Calculated properties

4H-CSi, Si-on-C antisite defect complexed with a Mg atom occupying a Si lattice site (Si$_{C}$–Mg$_{Si}$), 4H polytype, charge +1, spin 1/2, on the hexagonal site of Si and the quasi-cubic site of C, about Cs symmetry, nucleus: C with 4 Si at 1.86 to 1.90 Å, 3.44 Å from the atom with the most spin, mean of 2 alike by DD-PBE0 on HSE06 geometries (remark: this charge is never the stable one) → isotropic ¹³C hyperfine coupling constant 6.43 MHz, anisotropic ¹³C HFC A$_{aniso}$ (A∥ = A$_{iso}$ + 2A_aniso) 2.42 MHz, atomic spin population (Voronoi partitioning) 0.021 electrons
cubic diamond (C), single vacancy complexed with a single vacancy (V$_{C}$–V$_{C}$), charge -1, spin 1/2, about Cs symmetry, nucleus: C with 4 C at 1.53 to 1.55 Å, 3.88 Å from the atom with the most spin, mean of 2 alike by DD-PBE0 on HSE06 geometries (remark: may be spin-contaminated) → isotropic ¹³C hyperfine coupling constant -26.7 MHz, anisotropic ¹³C HFC A$_{aniso}$ (A∥ = A$_{iso}$ + 2A_aniso) -3.81 MHz, atomic spin population (Voronoi partitioning) -0.031 electrons